Calculations on Co7Fe5Si8 (space group P-1) with r²SCAN yield a volumetric mass density of 7.19 g/cm3, an energy above the convex hull of competing phases of 49 meV/atom, a cohesive energy (E_coh) of 5.05 eV/atom and a DOS at the Fermi level of 0.20 per eV per atom.
With r2SCAN+rVV10, we obtain for Cs3BO3 (space group P63/m) a volumetric mass density of 4.73 g/cm3 and a cohesive energy (E_coh) of 4.53 eV/atom.
Calculations on Co2MgY (space group Pmma) with r²SCAN yield a net magnetic moment μ of 0.80 μB/atom.
Calculations on V2CrC2 (space group Cmcm) with r²SCAN yield a net magnetic moment μ of 0.00 μB/atom.
Calculations on Na2C2O4 (space group P21/c) with r2SCAN+rVV10 yield a volumetric mass density of 2.44 g/cm3, an energy above the convex hull of competing phases of 19 meV/atom and a cohesive energy (E_coh) of 5.31 eV/atom.
Calculations on Sr3CdTa8O24 (space group P-31m) with HSE yield a volume of 14.1 Å³ per atom.
Calculations on BeCu4Ti (space group Cmc21) with r²SCAN yield a G-modulus of 76 GPa and an elastic modulus (E) of 196 GPa.
With r2SCAN+rVV10, we obtain for SnSrN2 (space group R-3m) a volumetric mass density of 6.80 g/cm3, an energy above the convex hull of competing phases of 8 meV/atom and a cohesive energy (E_coh) of 4.26 eV/atom.